Calculated properties

* carbon, two-dimensional crystal, biaxially strained in plane by +1.6%: WC (remark: doubtful) vacuum work function 4.4 eV
* MoHfS$_4$, two-dimensional crystal: DFT (PBE) vacuum work function 6.2 eV
* TiSn2S3Se3, sheet, +0.5% uniaxial strain along a shortest lattice vector: WC (remark: doubtful) vacuum work function 6.0 eV
* SnSTe, two-dimensional crystal: DFT (PBE) (remark: doubtful) vacuum work function 5.9 eV
* TaWS$_2$Se$_2$, two-dimensional crystal, uniaxial strain ε$_{yy}$ = -0.8%, y in-plane and ⊥ shortest lattice vector: DFT (PBE) (remark: doubtful) vacuum work function 5.5 eV
* HfTiMoS$_6$, two-dimensional crystal, lattice parameters set to HfSnMoS$_6$ values: HSE06 hybrid DFT (remark: doubtful: this k-mesh is coarse for a metal) vacuum work function 6.5 eV
* NbSSe, two-dimensional crystal, uniaxial strain ε$_{yy}$ = +4.5%, y in-plane and ⊥ shortest lattice vector: DFT (PBE) (remark: doubtful) vacuum work function 5.8 eV
* Nb$_2$S$_3$Se, two-dimensional crystal: DFT-LDA (remark: doubtful) vacuum work function 6.1 eV
* Zr$_3$Se$_4$Te$_2$, two-dimensional crystal, lattice parameters set to Pt$_3$Se$_4$Te$_2$ values: DFT-LDA (remark: doubtful) vacuum work function 5.5 eV
* NbMoS4, sheet: BLYP vacuum work function 5.8 eV
* LaBr2, sheet, +2% biaxial strain in its plane: r²SCAN+D3(BJ) vacuum work function 4.0 eV
* MoPtSe$_2$Te$_2$, two-dimensional crystal, lattice parameters set to ZrPtSe$_2$Te$_2$ values: HSE06 hybrid DFT (remark: doubtful: this k-mesh is coarse for a metal) vacuum work function 5.0 eV